Calculated properties

Formula  Space group  Method  Remark  net magnetization [Bohr magnetons per atom]
Th2Ni2Bi  P4/mbm  r²SCAN  -  0.0
LiMnP3O9  P-6c2  r2SCAN+U  -  0.0
LiSrBiMoO6  R3  r²SCAN  -  0.0
monoclinic CaSi2O5  -  r2SCAN+rVV10  -  0.0
Ca3N22  Cmmm  r²SCAN  -  0.0
MgAl28O42  P3  r²SCAN  -  0.0
ordered Hg0.8Cd0.2S  R3m  HSE06+D3  -  0.0
PtSeO3  C2/m  HSE06+D3  -  0.0
Cu9Al  Amm2  r²SCAN  -  0.0
beryllium aluminum oxide  P-3m1  r²SCAN  -  0.0
PrNiRhAs2  P4/nmm  r²SCAN  4f moments left out; the magnetic order is undecided  0.0
SrAl2Te2S2  R-3m  r²SCAN  -  0.0
NbW2B  Cmcm  GGA-PBEsol  -  0.0
InGa2Sb3  Cc  r2SCAN+rVV10  -  0.0
WP12O24  P-1  r²SCAN  -  0.0
ordered Ga0.5Al0.5  P4/nmm  revTPSS  -  0.0
Nb2Ni5Si3P3S2  P3m1  r²SCAN  -  0.0
Mo26Sb  R-3m  r²SCAN  -  0.0
RbCu2TaSe4  Ama2  r2SCAN+rVV10  -  0.0
CaLaAlSiTe2  R-3m  r2SCAN+rVV10  -  0.0
KLiAgSbSe4  I-4  r2SCAN+rVV10  -  0.0
NaDyO2  R-3m  r²SCAN  4f moments left out  0.0
Zr2Pb  Pnma  r²SCAN  -  0.0
Ba3Nb32VO56  P1  r²SCAN  the magnetic order is undecided  0.0